Computed values

MACE-MPA-0 (machine-learned potential) run on Hg3Pb3S4Te2 (P3m1, No. 156) finished: atomic volume = 35 Å³ per atom
DFT (r2SCAN) run on La2NiHfO6 (R-3) (remark: not the ground state; doubtful) finished: directionally averaged hole effective mass (harmonic mean) = 0.986 mₑ
r2SCAN+SOC run on AuPd2Pt (P4/mmm, No. 123) finished: mean density of states in a window of roughly ±0.2 eV centred on E_F = 1.270 states/eV per atom, mean carrier speed at the Fermi energy = 2.729 10⁵ m/s
HSE12s run on RuTa7 (Im-3m, No. 229) finished: calculated band gap = 0.0 eV
SevenNet-0 (machine-learned potential) run on H5Rb4Tl (R-3m, No. 166) finished: formation enthalpy = -0.1 eV atom⁻¹
hybrid DFT (HSE06) run on CaO6SrZr2 (P4/mmm, No. 123) finished: calculated lowest direct bandgap = 4.960 eV, median energy of optical transitions = 9.755 eV
DFT (r2SCAN) run on Co6RhRu3 (P3m1, No. 156), +4.5% uniaxial strain along [1-100] (remark: doubtful) finished: ΔE vs. the undeformed cell = 20.96 meV per atom, axial stress under uniaxial loading (tensile positive) = 11.96 GPa
EAM (force field) run on B2 CoAl (Pm-3m) finished: polycrystalline shear modulus in the Voigt-Reuss-Hill approximation = 30.34 GPa, E_Hill = 84.50 GPa, C11 = 140.6 GPa, C12 = 126.8 GPa, C44 = 71.42 GPa, polycrystalline Poisson's ratio ν (Hill average) = 0.393; vs measured: Young's modulus = 294 GPa (B2)
DFT-PBEsol run on BiHf2KO6 (Amm2, No. 38) finished: atomic volume = 14 Å³ per atom
DFT (r2SCAN) run on As2Cd (I4_122, No. 98), +1% biaxial strain in the (110) plane finished: optical absorption threshold at 10 per micron = 1.806 eV, spectral reflectance at 589 nm = 43.45 %, index of refraction at 589 nm = 4.672, optical extinction coefficient at a wavelength of 589 nm = 0.938, index of refraction at 193 nm = 1.228, optical extinction coefficient at a wavelength of 193 nm = 2.216
DFT (r2SCAN) run on CdWN2 (P63/mmc), on the lattice of ZnWN2 finished: conduction-band effective mass = 0.58 mₑ
hybrid DFT (HSE06) run on BaMgAg2As2O8 (P-3), on the lattice of BaMgAg2V2O8 finished: calculated band gap = 3.6 eV